We ran r²SCAN+rVV10 on a vacuum-separated HfO2 (110) slab containing 3 cation planes and constructed from the nonpolar orthorhombic structure (space group Pbcn) (indices defined for lattice constants 4.9, 5.7, 5.2 Å, nothing adsorbed) (remark: not checked against measurements; the k-mesh can miss a band edge) and found that its electron affinity (EA) based on the bulk conduction band edge, averaged over the top and bottom surfaces is 1.71 eV.

We ran one-shot HSE06 on r²SCAN+rVV10 orbitals and geometries on an unsupported 5-cation-layer ZrO2 (101) slab cleaved from the tetragonal P42/nmc phase (4 adsorbed HF per face per 45 Å² surface unit cell, indices based on a 3.6 × 3.6 × 5.2 Å unit cell) (remark: not checked against measurements; sensitive to the arrangement of H; the k-mesh can miss a band edge) and found that its electron affinity (EA) based on the bulk conduction band edge, averaged over the top and bottom surfaces is 2.33 eV.

We ran one-shot HSE06 on r²SCAN+rVV10 orbitals and geometries on a free-standing Hf0.5Zr0.5O2 slab (parent phase: polar orthorhombic Pca21, orientation: (100), cation layers: 6) (both faces modified, each with 1 × (2 Cl replacing one O) per 26 Å² cell, Hf and Zr occupying alternate planes, polar along c) (remark: not checked against measurements; the k-mesh can miss a band edge) and found that its EA (bulk band edge, positive polar face) is 4.05 eV and its electron affinity χ of the negatively poled surface, referenced to the bulk conduction band minimum is 4.37 eV.